{"compound": "orthorhombic Be2GeN2", "space_group": "Cmc2_1", "method": "DFT-r2SCAN", "formation energy [eV per atom]": -0.72}
{"compound": "MgGeTeO6", "space_group": "P42nm", "method": "DFT-r2SCAN", "formation energy [eV per atom]": -1.79}
{"compound": "hexagonal YRu3B2", "space_group": "P6/mmm", "method": "r²SCAN+rVV10", "formation energy [eV per atom]": -0.50}
{"compound": "hexagonal WSe2", "space_group": "P6_3/mmc", "method": "HSE06+D3", "formation energy [eV per atom]": -0.64, "lab value": "formation enthalpy = -190.2 kJ/mol (298.15 K, third-law evaluation of vapour pressures at 1173-1423 K, uncertainty 10 kJ/mol, Knudsen effusion)"}
{"compound": "trigonal BaSrCu12O8", "space_group": "P3_121", "method": "r²SCAN+U", "formation energy [eV per atom]": -0.98}
{"compound": "hexagonal TbScB4", "space_group": "P6/mmm", "method": "DFT-r2SCAN", "formation energy [eV per atom]": -0.75}
{"compound": "tetragonal CuBe18BSe16S4", "space_group": "P-42m", "method": "DFT-HSE06", "formation energy [eV per atom]": -0.91}
{"compound": "cubic Cd4TeSe3", "space_group": "P-43m", "method": "r²SCAN+rVV10", "formation energy [eV per atom]": -0.66}
{"compound": "Er3AsSeS", "space_group": "Imm2", "method": "r²SCAN+rVV10", "formation energy [eV per atom]": -2.07}
{"compound": "rhombohedral BaBiO3", "space_group": "R-3", "method": "DFT-r2SCAN", "formation energy [eV per atom]": -1.99}
{"compound": "rhombohedral MgPdO3", "space_group": "R-3", "method": "r²SCAN+rVV10", "formation energy [eV per atom]": -1.56}
{"compound": "orthorhombic MoGaSi", "space_group": "Fdd2", "method": "DFT-r2SCAN", "formation energy [eV per atom]": -0.26}
{"compound": "rhombohedral InAsSe3", "space_group": "R3m", "method": "r²SCAN+rVV10", "formation energy [eV per atom]": -0.38}
{"compound": "triclinic RuAs4", "space_group": "P-1", "method": "r²SCAN+rVV10", "formation energy [eV per atom]": -0.25}
{"compound": "monoclinic LaLuV2O6", "space_group": "P2_1", "method": "r²SCAN+U", "formation energy [eV per atom]": -3.23}
{"compound": "orthorhombic HgGaAsS", "space_group": "Pmn2_1", "method": "r²SCAN+rVV10", "formation energy [eV per atom]": -0.36}
{"compound": "hexagonal TlBiSb", "space_group": "P-6m2", "method": "r²SCAN+rVV10", "formation energy [eV per atom]": 0.04}
{"compound": "rhombohedral Pd9In7Se4", "space_group": "R-3m", "method": "r²SCAN+rVV10", "formation energy [eV per atom]": -0.51}
{"compound": "trigonal Cu2VTe2", "space_group": "P-3m1", "method": "HSE06+D3", "formation energy [eV per atom]": -0.38}
{"compound": "monoclinic SbTeSe", "space_group": "C2/m", "method": "r²SCAN+D4", "formation energy [eV per atom]": -0.15}
{"compound": "LiLaPt2O6", "space_group": "Pmn21", "method": "DFT-r2SCAN", "formation energy [eV per atom]": -1.55}
{"compound": "rhombohedral Ru2Ir3", "space_group": "R-3m", "method": "DFT-r2SCAN", "formation energy [eV per atom]": -0.01}
{"compound": "triclinic Hg2Mo2O7", "space_group": "P-1", "method": "DFT-PBEsol", "formation energy [eV per atom]": -1.50}
{"compound": "ScMgAl2", "space_group": "P4/mmm", "method": "r²SCAN+rVV10", "formation energy [eV per atom]": -0.36}